DFT results

| Compound | Method | Remark | Result |
|---|---|---|---|
| melt-quenched amorphous lanthanum magnesium oxide (La0.9Mg0.1O1.45) | r2SCAN | a learned potential made the glass | static relative permittivity ε_r 26.3 |
| amorphous Y70Ti30 oxide | r2SCAN with HSE06's shift | a learned potential made the glass | calculated Tauc gap 4.67 eV; index of refraction at 633 nm 2.073 |
| melt-quenched amorphous silicon magnesium yttrium oxide (Si0.53Mg0.33Y0.14O1.6) | r2SCAN | a learned potential made the glass | calculated E_g including tail states 4.48 eV |
| amorphous Si67La33 oxynitride with 39% N | r2SCAN+rVV10 | a learned potential made the glass | volumetric mass density 4.244 g/cc; Young's modulus 109 GPa; ⟨CN_cation⟩ 5.00; average distance between bonded atoms 2.095 Å; per-atom formation energy -2.49 eV/atom |
| melt-quenched amorphous titanium niobium gallium lead oxide (Ti0.29Nb0.26Ga0.23Pb0.22O1.795) | r2SCAN with HSE06's shift | a learned potential made the glass | calculated Tauc gap 3.86 eV; index of refraction at 633 nm 2.199 |
| amorphous Ga15Ge11Se74 | r2SCAN+D3 | a learned potential made the glass | calculated electronic gap not counting tail states 1.36 eV |
| melt-quenched amorphous SiN0.449 (ρ = 2.645 g/cm³) | r2SCAN+rVV10 | a learned potential made the glass | Young's modulus 160 GPa; average atomic coordination 3.66; average distance between bonded atoms 2.045 Å; per-atom formation energy -0.393 eV/atom; mean normal stress (positive in compression) 0.22 GPa |
| melt-quenched amorphous tantalum zinc titanium oxide (Ta0.69Zn0.16Ti0.15O2.185) | r2SCAN with HSE06's shift | a learned potential made the glass | calculated Tauc gap 4.36 eV; index of refraction at 633 nm 2.145 |
| melt-quenched amorphous Se-Ge-Sb-As (30 at.% Ge, 24 at.% Sb and 15 at.% As, balance Se) | r2SCAN with HSE06's shift | a learned potential made the glass; this method failed a lab check: Tauc gap, between like materials | calculated Tauc gap 0.545 eV |
| amorphous Si40C33N27 at 2.444 g/cm³ | r2SCAN with HSE06's shift | a learned potential made the glass; this method failed a lab check: refractive index | index of refraction at 633 nm 2.408 |
| melt-quenched amorphous silicon zirconium aluminum oxide (Si0.64Zr0.25Al0.11O1.945) | r2SCAN with HSE06's shift | a learned potential made the glass | calculated Tauc gap 5.90 eV; index of refraction at 633 nm 1.647 |
| melt-quenched amorphous hafnium zirconium yttrium oxide (Hf0.63Zr0.27Y0.1O1.95) | r2SCAN+rVV10 | a learned potential made the glass | volumetric mass density 7.976 g/cc; Young's modulus 146 GPa; ⟨CN_cation⟩ 6.49; average distance between bonded atoms 2.138 Å; per-atom formation energy -3.72 eV/atom |
| amorphous Sb17As13Te70 | r2SCAN with HSE06's shift | a learned potential made the glass; this method failed a lab check: Tauc gap, between like materials | calculated Tauc gap 0.584 eV |
| amorphous Ge33Sb28Se23S16 | r2SCAN | a learned potential made the glass | static relative permittivity ε_r 23.9 |
| melt-quenched amorphous Te-Ge-In (40 at.% Ge and 17 at.% In, balance Te) | r2SCAN with HSE06's shift | a learned potential made the glass | index of refraction at 1550 nm 4.828 |
| melt-quenched amorphous aluminum magnesium oxide (Al0.5Mg0.5O1.25) | r2SCAN+rVV10 | a learned potential made the glass | volumetric mass density 3.039 g/cc; Young's modulus 141 GPa; ⟨CN_cation⟩ 4.62; average distance between bonded atoms 1.919 Å; per-atom formation energy -3.08 eV/atom |
| melt-quenched amorphous lanthanum hafnium tantalum oxide (La0.5Hf0.27Ta0.23O1.865) | r2SCAN with HSE06's shift | a learned potential made the glass | calculated Tauc gap 5.23 eV; index of refraction at 633 nm 2.047 |
| melt-quenched amorphous hafnium aluminum zirconium silicon oxide (Hf0.36Al0.29Zr0.23Si0.12O1.855) | r2SCAN | a learned potential made the glass | static relative permittivity ε_r 14.7 |
| melt-quenched amorphous zinc silicon indium oxide (Zn0.44Si0.29In0.27O1.425) | r2SCAN with HSE06's shift | a learned potential made the glass | index of refraction at 633 nm 1.862 |
| melt-quenched amorphous zirconium lanthanum titanium silicon oxide (Zr0.51La0.26Ti0.12Si0.11O1.87) | r2SCAN with HSE06's shift | a learned potential made the glass | calculated Tauc gap 4.66 eV; index of refraction at 633 nm 2.081 |
| melt-quenched amorphous IGTO (In:Sn:Ga = 66:20:14) | r2SCAN | a learned potential made the glass | static relative permittivity ε_r 15.7 |
| melt-quenched amorphous aluminum silicon potassium boron oxide (Al0.28Si0.27K0.25B0.2O1.385) | r2SCAN+rVV10 | a learned potential made the glass | average distance between bonded atoms 2.129 Å; per-atom formation energy -2.87 eV/atom |
| amorphous Ge14Ga8Te78 | r2SCAN with HSE06's shift | a learned potential made the glass | index of refraction at 1550 nm 4.331 |
| melt-quenched amorphous Se-Si-Ag (25 at.% Si and 5 at.% Ag, balance Se) | r2SCAN+rVV10 | a learned potential made the glass | volumetric mass density 3.925 g/cc; Young's modulus 18.9 GPa; average atomic coordination 2.73; average distance between bonded atoms 2.363 Å; per-atom formation energy -0.270 eV/atom |